Simulation summary

## K6MgTe4 in P63mc
r²SCAN+rVV10 results
n(K 3p) per atom summed over filled states: 6.0
barycentre of the filled part of the K 3p band referenced to the valence band edge E_v: -13.68 eV
n(Te 5s) per atom summed over filled states: 1.8
barycentre of the filled part of the Te 5s band referenced to the valence band edge E_v: -9.26 eV
n(Te 5p) per atom summed over filled states: 5.4
barycentre of the filled part of the Te 5p band referenced to the valence band edge E_v: -0.76 eV

## Sc4MnRu3 in I4/mmm
r²SCAN results
n(Sc 3d) per atom summed over filled states: 1.9
mean energy of the filled scandium 3d states measured from the Fermi level: -1.85 eV
n(Mn 3d) per atom summed over filled states: 5.5
mean energy of the filled manganese 3d states measured from the Fermi level: -3.33 eV
n(Ru 4d) per atom summed over filled states: 7.6
mean energy of the filled ruthenium 4d states measured from the Fermi level: -1.83 eV

## Ca8Ga2Mg in Immm
r²SCAN results
n(Ga 4s) per atom summed over filled states: 1.7
mean energy of the filled gallium 4s states measured from the Fermi level: -5.71 eV
n(Ga 4p) per atom summed over filled states: 3.8
mean energy of the filled gallium 4p states measured from the Fermi level: -1.18 eV

## Al2SbY5 in I4/mcm
r²SCAN results
n(Sb 5p) per atom summed over filled states: 3.8
mean energy of the filled antimony 5p states measured from the Fermi level: -3.16 eV

## AlAu2Ba2 in C2/m
r²SCAN results
n(Ba 5p) per atom summed over filled states: 6.0
mean energy of the filled barium 5p states measured from the Fermi level: -14.22 eV
n(Au 5d) per atom summed over filled states: 9.8
mean energy of the filled gold 5d states measured from the Fermi level: -4.82 eV
n(Al 3p) per atom summed over filled states: 2.7
mean energy of the filled aluminum 3p states measured from the Fermi level: -2.61 eV

## CuIn2Ni5 in Pbam
r²SCAN results
n(Ni 3d) per atom summed over filled states: 8.9
mean energy of the filled nickel 3d states measured from the Fermi level: -1.53 eV
n(Cu 3d) per atom summed over filled states: 9.7
mean energy of the filled copper 3d states measured from the Fermi level: -3.01 eV
n(In 5s) per atom summed over filled states: 1.3
mean energy of the filled indium 5s states measured from the Fermi level: -6.58 eV

## Cd2MgS3 in Cmc21
r²SCAN results
n(Cd 4d) per atom summed over filled states: 10
barycentre of the filled part of the Cd 4d band referenced to the valence band edge E_v: -7.26 eV
n(S 3p) per atom summed over filled states: 5.3
barycentre of the filled part of the S 3p band referenced to the valence band edge E_v: -1.70 eV

## Ba2In3Ga5 in P-4m2
r²SCAN results
n(Ga 4s) per atom summed over filled states: 1.2
mean energy of the filled gallium 4s states measured from the Fermi level: -6.23 eV
n(Ga 4p) per atom summed over filled states: 2.2
mean energy of the filled gallium 4p states measured from the Fermi level: -3.11 eV

## NiRuTi4 in P4/mmm
r²SCAN results
n(Ti 3d) per atom summed over filled states: 2.9
mean energy of the filled titanium 3d states measured from the Fermi level: -1.55 eV
n(Ni 3d) per atom summed over filled states: 8.8
mean energy of the filled nickel 3d states measured from the Fermi level: -2.50 eV
n(Ru 4d) per atom summed over filled states: 7.4
mean energy of the filled ruthenium 4d states measured from the Fermi level: -2.76 eV

## B5CaLaO10 in P21/c
r²SCAN results
n(O 2p) per atom summed over filled states: 4.9
barycentre of the filled part of the O 2p band referenced to the valence band edge E_v: -2.86 eV

## Na3Sr3AlP4 in P63mc
r²SCAN+rVV10 results
n(Al 3p) per atom summed over filled states: 2.0
n(P 3p) per atom summed over filled states: 4.7
barycentre of the filled part of the P 3p band referenced to the valence band edge E_v: -1.33 eV

## Br4Fr in P21/c
r²SCAN+rVV10 results
n(Br 4p) per atom summed over filled states: 5.2
barycentre of the filled part of the Br 4p band referenced to the valence band edge E_v: -1.61 eV

## Fe2Ni in Cmcm
r²SCAN results
n(Fe 3d) per atom summed over filled states: 6.7
mean energy of the filled iron 3d states measured from the Fermi level: -3.09 eV
n(Ni 3d) per atom summed over filled states: 8.8
mean energy of the filled nickel 3d states measured from the Fermi level: -2.70 eV

## Ga2I8NaPa in P2/m
r²SCAN+rVV10 results
n(I 5p) per atom summed over filled states: 5.1
barycentre of the filled part of the I 5p band referenced to the valence band edge E_v: -2.46 eV

## FeGdNO in Pca21
r²SCAN results
n(O 2p) per atom summed over filled states: 4.8
barycentre of the filled part of the O 2p band referenced to the valence band edge E_v: -3.87 eV
n(N 2p) per atom summed over filled states: 4.3
barycentre of the filled part of the N 2p band referenced to the valence band edge E_v: -3.67 eV

## AgCo4Ga5 in P4/mmm
r²SCAN results
n(Co 3d) per atom summed over filled states: 8.0
mean energy of the filled cobalt 3d states measured from the Fermi level: -1.85 eV
n(Ag 4d) per atom summed over filled states: 9.8
mean energy of the filled silver 4d states measured from the Fermi level: -5.66 eV
n(Ga 4s) per atom summed over filled states: 1.1
mean energy of the filled gallium 4s states measured from the Fermi level: -7.72 eV

## ZrRhGe in P-62m
r²SCAN results
n(Zr 4d) per atom summed over filled states: 3.0
mean energy of the filled zirconium 4d states measured from the Fermi level: -2.65 eV
n(Rh 4d) per atom summed over filled states: 8.3
mean energy of the filled rhodium 4d states measured from the Fermi level: -3.02 eV
n(Ge 4s) per atom summed over filled states: 1.3
mean energy of the filled germanium 4s states measured from the Fermi level: -9.66 eV

## Ba2In3Pt4Sb in P-4m2
r²SCAN results
n(In 5p) per atom summed over filled states: 2.1
mean energy of the filled indium 5p states measured from the Fermi level: -3.02 eV
n(Sb 5s) per atom summed over filled states: 1.6
mean energy of the filled antimony 5s states measured from the Fermi level: -9.76 eV
n(Sb 5p) per atom summed over filled states: 3.5
mean energy of the filled antimony 5p states measured from the Fermi level: -3.51 eV

## BaSr2Pd9 in R-3m
r²SCAN results
n(Ba 5p) per atom summed over filled states: 6.0
mean energy of the filled barium 5p states measured from the Fermi level: -12.94 eV
n(Pd 4d) per atom summed over filled states: 9.5
mean energy of the filled palladium 4d states measured from the Fermi level: -2.36 eV

## KO2Rh in R-3m
r²SCAN results
n(K 3p) per atom summed over filled states: 5.9
barycentre of the filled part of the K 3p band referenced to the valence band edge E_v: -14.02 eV
n(Rh 4d) per atom summed over filled states: 7.3
barycentre of the filled part of the Rh 4d band referenced to the valence band edge E_v: -2.33 eV
n(O 2p) per atom summed over filled states: 4.9
barycentre of the filled part of the O 2p band referenced to the valence band edge E_v: -4.20 eV

## IrTm3 in Pnma
r²SCAN results
n(Tm 5d) per atom summed over filled states: 2.0
mean energy of the filled thulium 5d states measured from the Fermi level: -2.01 eV
n(Ir 5d) per atom summed over filled states: 8.1
mean energy of the filled iridium 5d states measured from the Fermi level: -3.04 eV

## Au2NbS4V in P-6m2
r²SCAN results
n(Au 5d) per atom summed over filled states: 9.6
mean energy of the filled gold 5d states measured from the Fermi level: -4.13 eV
n(Nb 4d) per atom summed over filled states: 4.2
mean energy of the filled niobium 4d states measured from the Fermi level: -3.31 eV
n(V 3d) per atom summed over filled states: 3.9
mean energy of the filled vanadium 3d states measured from the Fermi level: -2.58 eV

## In3Na7Se8 in P-1
r²SCAN+rVV10 results
n(In 5s) per atom summed over filled states: 1.0
barycentre of the filled part of the In 5s band referenced to the valence band edge E_v: -5.69 eV
n(In 5p) per atom summed over filled states: 1.6
n(Se 4p) per atom summed over filled states: 4.9
barycentre of the filled part of the Se 4p band referenced to the valence band edge E_v: -1.49 eV

## Lu5RbTe8 in C2/m
r²SCAN+rVV10 results
n(Rb 4p) per atom summed over filled states: 6.0
barycentre of the filled part of the Rb 4p band referenced to the valence band edge E_v: -11.72 eV
n(Lu 5d) per atom summed over filled states: 1.9
n(Lu 4f) per atom summed over filled states: 14
barycentre of the filled part of the Lu 4f band referenced to the valence band edge E_v: -5.07 eV
n(Te 5s) per atom summed over filled states: 1.7

## FrO8Ru2 in R-3m
r²SCAN results
n(Ru 4d) per atom summed over filled states: 5.1
mean energy of the filled ruthenium 4d states measured from the Fermi level: -7.41 eV
n(O 2p) per atom summed over filled states: 4.6
mean energy of the filled oxygen 2p states measured from the Fermi level: -4.41 eV

## CoIrSc in Imma
r²SCAN results
n(Sc 3d) per atom summed over filled states: 1.9
mean energy of the filled scandium 3d states measured from the Fermi level: -2.53 eV
n(Co 3d) per atom summed over filled states: 7.7
mean energy of the filled cobalt 3d states measured from the Fermi level: -2.79 eV
n(Ir 5d) per atom summed over filled states: 8.1
mean energy of the filled iridium 5d states measured from the Fermi level: -3.27 eV

## Zr3TlIn2 in P4/mmm
r²SCAN results
n(In 5s) per atom summed over filled states: 1.1
mean energy of the filled indium 5s states measured from the Fermi level: -6.17 eV
n(In 5p) per atom summed over filled states: 2.3
mean energy of the filled indium 5p states measured from the Fermi level: -2.78 eV

## M-O4TaTb
r²SCAN results
n(Tb 5d) per atom summed over filled states: 1.1
barycentre of the filled part of the Tb 5d band referenced to the valence band edge E_v: -2.88 eV
n(Ta 5d) per atom summed over filled states: 2.4
barycentre of the filled part of the Ta 5d band referenced to the valence band edge E_v: -3.43 eV
n(O 2p) per atom summed over filled states: 4.9
barycentre of the filled part of the O 2p band referenced to the valence band edge E_v: -2.14 eV

## CaLaPdZn in F-43m
r²SCAN results
n(La 5d) per atom summed over filled states: 2.8
mean energy of the filled lanthanum 5d states measured from the Fermi level: -1.75 eV
n(La 4f) per atom summed over filled states: 0.2
mean energy of the filled lanthanum 4f states measured from the Fermi level: -1.69 eV
n(Pd 4d) per atom summed over filled states: 9.4
mean energy of the filled palladium 4d states measured from the Fermi level: -2.93 eV

## Au2CoLa8 in C2/m
r²SCAN results
n(Au 5d) per atom summed over filled states: 9.5
mean energy of the filled gold 5d states measured from the Fermi level: -5.11 eV

## Cl6Cs2GaTl in Fm-3m
r²SCAN+rVV10 results
n(Cs 5p) per atom summed over filled states: 6.0
barycentre of the filled part of the Cs 5p band referenced to the valence band edge E_v: -7.04 eV
n(Tl 6s) per atom summed over filled states: 1.9
barycentre of the filled part of the Tl 6s band referenced to the valence band edge E_v: -3.10 eV
n(Tl 6p) per atom summed over filled states: 0.9
n(Ga 4s) per atom summed over filled states: 0.9

## cubic antiperovskite CuMn3N
r²SCAN results
n(Mn 3d) per atom summed over filled states: 5.6
mean energy of the filled manganese 3d states measured from the Fermi level: -2.85 eV
n(Cu 3d) per atom summed over filled states: 9.7
mean energy of the filled copper 3d states measured from the Fermi level: -3.02 eV
n(N 2p) per atom summed over filled states: 4.4
mean energy of the filled nitrogen 2p states measured from the Fermi level: -6.21 eV